Simulation summary

| crystal | symmetry | case | theory | remark | result |
|---|---|---|---|---|---|
| URh5Al2 | I4/mmm | - | PBEsol+SOC | - | density of states within about 0.2 eV of the Fermi energy 0.881 states/eV per atom |
| BaCa4Te3Se2 | Cm | - | HSE06 hybrid DFT | - | a 14.92 Å; b 4.470 Å; lattice parameter c 11.02 Å; D_calc 4.349 g/cc; mean nearest-neighbor separation 3.088 Å; conventional unit cell angle β 119.4 deg |
| Co2Ag3Cu3 | Amm2 | +1.5% shear strain between [010] and [001] | HSE06 hybrid DFT | - | density of states within about 0.2 eV of the Fermi energy 0.202 states/eV per atom; spin polarization P close to the Fermi level 4.33 %; maximum site-projected spin moment 2.244 μB |
| C2H2N2S | Pnma | at 2 GPa | HSE06+D3(BJ) | - | mean atomic volume 12.3 Å³ per atom |
| tetragonal YZnIn2 | P4/nmm, #129 | - | DFT (PBEsol) | - | density of states within about 0.2 eV of the Fermi energy 0.421 states/eV per atom |
| trigonal Pb3Zn3Se5Te | P3m1, #156 | - | r2SCAN meta-GGA | - | conduction-band effective mass 0.59 m₀ |
| rhombohedral Na2PdBr6 | R-3, #148 | - | PET-MAD-S 1.6+D3(BJ) (machine-learned potential) | - | elastic constant C44 10.73 GPa; Poisson's ratio (Voigt–Reuss–Hill average) 0.300 |
| trigonal Mg6SSeTe4 | P3m1, #156 | - | HSE06 hybrid DFT | - | conduction-band effective mass 0.25 m₀ |
| cubic CoCu4In | F-43m, #216 | (001) in-plane biaxial strain of +1.6% | SevenNet-0 (machine-learned potential) | - | energy relative to the unstrained structure 2.165 meV atom⁻¹; mean in-plane normal stress in the tension-positive convention 1.557 GPa |
| tetragonal ZrNbCN | P4/mmm, #123 | - | PET-OMat-S (machine-learned potential) | - | mean atomic volume 11.8 Å³ per atom |
| tetragonal Ag8Co | I4/mmm, #139 | - | r2SCAN meta-GGA | not the ground state | elastic constant C13 95.79 GPa; elastic constant C33 128.1 GPa; elastic constant C44 48.02 GPa; maximum site-projected spin moment 2.034 μB; Poisson's ratio (Voigt–Reuss–Hill average) 0.361; v_L (polycrystal) 3.852 km s⁻¹ |
| tetragonal CsNaMg2P2 | P4mm, #99 | - | vdW-DF2 | - | calculated smallest valence-to-conduction band gap at the same k-point 0.938 eV |